Task: estimate the PBE+D3(BJ) result for As_{C} in CPb2Se2 (I-4m2) (1 of 5 replaced).
Answer: lattice constant a 4.013 Å, lattice constant c 16.51 Å, mean distance from the doped site to its 4 nearest neighbours 2.795 Å and change in volume per atom 3.542 %

Q: What does r²SCAN give for CdHgSTe (P-4m2)?
A: The lattice constant a is 4.426 Å and the lattice constant c is 12.38 Å.